DFT-HSE06 predicts that H interstitial close to the Ge(001)/HfO₂ interface (3.9 Å into the Ge from interface 1, the upper (001) face of Ge against HfO2, bonded to 1 Ge at charge +1, bonded to 1 Ge at charge -1, Fermi level at the VBM of Ge, against H2 molecules) (remark: one site in one model; its depth differs with its charge; not checked against measurements) has an E_form(q = -1) of 1.78 eV. r2SCAN on HSE06 geometries gives a pair made of S on the O site and Nb on the Hf site in monoclinic hafnium(IV) oxide in P2₁/c (charge -1, spin 1, on the O site with 3 Hf at a mean 2.08 Å, about C1 symmetry) a total net spin on hafnium atoms of 0.15 electrons, a total net spin on niobium atoms of 1.39 electrons, a total net spin on oxygen atoms of 0.41 electrons and a total net spin on sulfur atoms of 0.05 electrons. DFT-HSE06 gives Mo on Si's site in 3C-SiC in F-43m (3C polytype, charge 0, spin 1, about Td symmetry, nucleus: C with 3 Si at 1.87 Å and 1 Mo at 2.03 Å, 2.03 Å from the atom with the most spin, mean of 4 alike) a principal ¹³C hyperfine coupling constant of smallest magnitude of -13.2 MHz, an intermediate-magnitude principal value of the ¹³C hyperfine tensor of -13.2 MHz, a ¹³C hyperfine principal value A_zz (largest in magnitude) of -14.4 MHz and a part of the ¹³C hyperfine constant a_iso due to core-electron spin polarization of 1.29 MHz. HSE06 band edges on the r2SCAN+rVV10 line-up gives a shorted capacitor of tetragonal (P4mm) PbZr0.5Ti0.5O3 (001) between Ni(001) electrodes (16 cation planes thick, ending in (Zr,Ti)O2 below and PbO above, ordered alloy, fcc Ni strained to fit the film, single domain, polarized away from the top interface) (remark: this method missed its lab check; an interface reacted; carriers spilled into the film in r2SCAN+rVV10, so barriers and fields reflect a pinned band edge, not the interface) a conduction-band offset from the electrode Fermi level (P away from the interface) of 1.32 eV, an electron barrier Φ_e at the interface with positive bound polarization charge of 0.04 eV, a hole barrier height for polarization directed away from the interface of 2.22 eV and a depth of the valence-band maximum below the electrode Fermi level (P toward the interface) of 3.50 eV. r2SCAN on r2SCAN+rVV10 geometries gives a Pca2_1 Hf₀.₅Zr₀.₅O₂ (100) slab in vacuum (6 cation layers) (polar axis c, Hf and Zr in alternate planes, 1×2 cell, bare, doped with 1 Ce for Hf per 51 Å² cell, dopants in the second cation layer at the face with the lower vacuum level before doping) (remark: not checked against measurements) an energy of solution per Ce ion, fluorite CeO₂ taken up, monoclinic HfO₂ given off of 0.559 eV per Ce and a doping-induced change in the vacuum-level step (face with the higher undoped vacuum level minus face with the lower) of 0.05 eV. HISS gives Zn_Ga near the interface of the Si₃N₄-capped polar faces of GaN (3.5 Å into the GaN from interface 1, the Ga face, (0001), of GaN against Si3N4) (remark: one site in one model; shallow levels aren't counted) a thermodynamically stable charge state for E_F at the GaN valence band maximum of 0.00 e and a stable defect charge state at E_F = E_C of GaN of -1 e. dielectric-dependent r2SCAN hybrid on r2SCAN geometries gives Co on C's site at the Lomer edge dislocation in carbon in Fd3̄m (Burgers vector 1/2⟨110⟩, line along ⟨110⟩, glide plane (001), core structure: 5/7 ring, one defect per 10.1 Å of line) (remark: the same calculation in r2SCAN missed its lab check in Si; the crystal between the cell's cores is strongly sheared) a defect–dislocation interaction energy at E_F = E_g/2 above the VBM, attraction counted as positive, charge -1 at the core and 0 in bulk of 5.48 eV. ωB97M-V/SMD//B3LYP-D4 gives the aqueous cleavage of the Si-Si bond of SiH(OH)-Si on an edge of a ten-atom cage cut from silicon and capped with H, as on a (100) face (a cluster model of silicon) by acid hydrolysis with H3O⁺ (3 further explicit waters, etchant at 1 mol/L, direct path with no adduct) (remark: this method missed its lab check; in ωB97M-V/SMD it lies below a neighboring minimum, so is no barrier from that side; probably too high, as the hydronium must stay beside the bond) a Gibbs free energy of TS2 (2 H transfers) relative to the separated reactants at 25 °C of 123.3 kJ/mol. RPBE//rev-vdW-DF2 gives SiH4 adsorbed on Si-terminated CoSi2(111) precovered with 4.0 (Cp) per nm² (1.49 nm² cell) (remark: the same calculation in rev-vdW-DF2 missed its lab check on clean surfaces; the layer has a lower arrangement that the search missed; the clean surface's cell may differ in width) a change in adsorption energy relative to the clean surface (positive = weaker binding) of 0.07 eV. r2SCAN on HSE06 geometries gives a pair made of a Cu interstitial defect and La on the Al site in α-aluminum(III) oxide (charge +3, spin 1, about C1 symmetry, nucleus: O with 4 Al at 1.89 to 2.16 Å and 1 Cu at 1.93 Å, 1.93 Å from the atom with the most spin) (remark: in a test radical the isotropic part was over 25% off the all-electron value) an isotropic ¹⁷O HFCC of -21.1 MHz and an axial component of the ¹⁷O hyperfine tensor, (A∥ − A_iso)/2 of -13.8 MHz. DFT-r2SCAN predicts that a pair made of a F interstitial defect and Ge on the Si site in α-quartz silicon(IV) oxide in P3₂21 (in its lowest form at each charge) (remark: not checked against measurements) has a V_rel (q = 0) of 13.5 Å³. rev-vdW-DF2 predicts that the band of the antisymmetric N-C stretch of CH3 bonded to N (mixed with the rock of CH3 bonded to N; the lower in wavenumber of 2 such; one mode per cell) at the reacting site after the step Hf(NMe2)4 → Hf(NMe2)3* + NMe2* on Al(111) (clean) (1.1 nm² cell) (remark: such values missed their lab check in r2SCAN+rVV10; the product may have lower forms) has a harmonic wavenumber of 1013 cm⁻¹.